compound  space group  case  method  remark  surface formation energy [J m⁻²]
(11-20)-oriented A7 antimony surface  -  6.6 Å film  DFT-PBE  -  0.39
(1 0 0)-oriented NiAgCu$_2$ surface  I-4m2  3.7 Å film  MACE-MPA-0 (machine-learned potential)  -  1.15
GaSe (gallium(II) selenide)  P6$_3$/mmc  (10-10) surface plane, 6.5 Å film  DFT-PBE  -  0.27
(1 0 0)-oriented TiCrSi$_2$ surface  Imm2  5.9 Å film  MACE-MPA-0 (machine-learned potential)  -  1.92
AlNbO$_4$ (aluminium niobate)  Cmmm  (0 1 0) surface plane, 9.7 Å film  DFT-PBE  -  0.50
CdTaVO6  Cm  (010) surface, 7.4 Å film  DFT-PBE  doubtful: it includes the strain energy of another functional's geometry  0.66
CuPt-ordered In2AsSb  R3m  (11-20) surface, 9.1 Å film  revPBE  doubtful: it includes the strain energy of another functional's geometry  0.29
(11-20)-oriented NaBiSe$_2$ surface  R3m  4.9 Å film  DFT-PBE  doubtful: it includes the strain energy of another functional's geometry  0.17
(11-20)-oriented TiWTaC$_3$ surface  P3m1  9.2 Å film  DFT-PBE  doubtful: it includes the strain energy of another functional's geometry  3.04
(1 0 0)-oriented PtPdGeSi surface  Pmn2$_1$  7.2 Å film  DFT-PBE  doubtful: it includes the strain energy of another functional's geometry  1.27
(0 0 1)-oriented Rh$_2$Al$_9$ surface  P2$_1$/c  8.6 Å film  DFT (LDA)  doubtful: it includes the strain energy of another functional's geometry  1.89
(1 0 0)-oriented γ-Nb$_4$N$_3$ surface  -  10.9 Å film  DFT-PBEsol  -  1.85